First-principles data

Hf-Rh-Au compound Hf2Rh2Au (P4/mbm), (100) facet, 11.0 Å film
functional: PBEsol
WF: 3.9 eV

Zr6Al2P (zirconium aluminum phosphide) (P-62m), (10-10) facet, 19.5 Å film
functional: r2SCAN
WF: 3.8 eV

Pd2Ni6N (palladium nickel nitride) (Fm-3m), (111) facet, 8.4 Å film
functional: BLYP
WF: 4.6 eV

Cr2TaNbC4 (chromium tantalum niobium carbide) (R-3m), (11-20) facet, 4.6 Å film
functional: PBEsol
WF: 4.5 eV

Hf-Au-In compound HfAuIn (I4/mmm), (110) facet, 7.2 Å film
functional: PBEsol
WF: 4.2 eV

Pt-Ga compound Pt3Ga, (101) thin film, about 9 Å thick
functional: PBEsol
WF: 5.2 eV

L10 VRh (110) surface, 9.5 Å film
functional: r2SCAN+rVV10
WF: 4.6 eV

Ti6NiAs2, (10-10) film, about 12 Å thick (on the ordered crystal's own axes)
functional: HSE06
remark: doubtful
WF: 3.7 eV